First-principles data

Compound & Case & Theory & Remark & Result \\
\hline
Ta(CH$_3$O)$_4$(ads) → Ta(CH$_3$O)$_3$(ads) + CH$_3$O(ads) on ε-TaN(10$\bar{1}$1) (N termination) & - & r²SCAN+rVV10//rev-vdW-DF2 & this method puts whole depositions too far uphill & reaction energy at infinite separation of the adsorbed species -0.20 eV \\
Langmuir–Hinshelwood step from Co(acac)3* and O* to Co(CH$_3$C(O)CHC(CH$_2$)O)(acac)2* and OH* on Co(0001) & acac: acetylacetonate & optB88-vdW//rev-vdW-DF2 & this method puts whole depositions too far uphill & reaction energy at infinite separation of the adsorbed species 0.11 eV \\
reaction HfHCpCl* → HfHCl* + (Cp)* on Hf/N-terminated HfN(100) & - & r²SCAN+rVV10//rev-vdW-DF2 & this method puts whole depositions too far uphill & reaction energy at infinite separation of the adsorbed species 0.86 eV \\
reaction SiCl$_3$OC(CH$_3$)(CHC(CH$_3$)(O))* → acac* + SiCl$_3$* on Ni/Si-terminated NiSi(010) (axes b < a < c) & acac: acetylacetonate & RPBE//rev-vdW-DF2 & not checked against measurements; a lower, chelated state may have been missed; may include a sideways shift of the top layer, which this method favours & reaction energy at infinite separation of the adsorbed species -1.07 eV \\
Y$_2$Si$_2$O$_7$ in non-crystalline form & reaction Si-O + NH3 → Si-NH2 + H-O of one molecule with one Si-O bond, at one 1.65 Å bond picked for a low product, with the attacked Si bonded to 4 O, and the leaving O to 1 Si and 2 Y at angles of 92° and 122° to the bond & r²SCAN+rVV10 & this method missed its lab check on reaction energies; a learned potential made the glass; other bonds change too; the search is unsure in glasses with a metal & Δ$_r$E relative to the infinitely separated molecule and glass, negative if exoergic -0.02 eV \\
α-cristobalite SiO$_2$(101) surface with 4.9 single silanols/nm² & etch step (*O)2(*S)SiF + HF(g) + NH3(g) → (*O)2SiF2 + *SH + NH3(g) (HF breaking the Si-S back bond, with NH3 as the proton's relay; S in place of one of the site's O neighbours), 1.63 nm² cell & r²SCAN+rVV10 & not checked against measurements & net energy change from isolated reactants to isolated products -0.17 eV; overall reaction energy at the best site identified (reactants and products both separated) -0.22 eV; energy change on forming the adsorbed products from the separated reactants -0.94 eV; desorption energy of the gas-phase product 0.77 eV \\
the reaction ZrCl4* + AlI3* → AlClI3* + ZrCl3* on Al-terminated D023-ZrAl3(110) & - & optB88-vdW//rev-vdW-DF2 & this method puts whole depositions too far uphill & reaction energy at infinite separation of the adsorbed species 1.46 eV \\
elementary step AlF$_3$* + * → AlF$_2$* + F* on NiAl(100) with Al termination & - & rev-vdW-DF2 & this method puts whole depositions too far uphill & reaction energy at infinite separation of the adsorbed species 0.14 eV \\
the reaction SiH3Cl* → SiH3* + Cl* on Co/Si-terminated CoSi(100) precovered with 1.9 (Cp) per nm² & 1.56 nm² cell & RPBE//rev-vdW-DF2 & not checked against measurements; it may split as it lands & reaction energy at infinite separation of the adsorbed species -0.05 eV \\
bare β-Si3N4(0001) & reaction Ti(NMe2)3* → Ti(NMe2)2* + NMe2* (further dissociation; following Ti(NMe2)4 → Ti(NMe2)3* + NMe2*; the grafted Ti is bonded to three N of the surface), 1.50 nm² cell & HSE06-D3(BJ)//r²SCAN+rVV10 & not checked against measurements; the initial surface has a lower form & energy change of the reaction -1.19 eV \\
the reaction CH2OH* → HCHO* + H* on Rh(100) & - & RPBE//rev-vdW-DF2 & not checked against measurements & reaction energy at infinite separation of the adsorbed species -0.26 eV \\
CH$_3$CH(ads) → CH$_3$C(ads) + H(ads) on Al/Cu-terminated η2-CuAl(001) in the b < c < a axis setting & - & rev-vdW-DF2 & not checked against measurements & reaction energy at infinite separation of the adsorbed species 0.58 eV \\
Hf(CH$_2$)* → Hf* + CH$_2$* (HfSi(210), b < c < a, Si-terminated) & - & optB88-vdW//rev-vdW-DF2 & this method puts whole depositions too far uphill & reaction energy at infinite separation of the adsorbed species 0.43 eV \\
the reaction Mo(C6H6)2* + O* → Mo(C6H6)* + cyclo[CH(O)CHCHCHCHCH]* on Mo(111) & - & r²SCAN+rVV10//rev-vdW-DF2 & this method puts whole depositions too far uphill & reaction energy at infinite separation of the adsorbed species -3.33 eV \\
the reaction cyclo[C(CH3)(SiH)CHCHCHCH]* → cyclo[C(CH3)(Si)CHCHCHCH]* + H* on Sc/Si-terminated ScSi(010) (axes c < a < b) & - & rev-vdW-DF2 & not checked against measurements & reaction energy at infinite separation of the adsorbed species -0.13 eV \\
surface reaction AlH$_2$(Me-amd)(ads) → AlH$_2$(ads) + Me-amd(ads) on Cu(111) & Me-amd: N,N'-dimethylacetamidinate & RPBE//rev-vdW-DF2 & this method puts whole depositions too far uphill & reaction energy at infinite separation of the adsorbed species 0.44 eV \\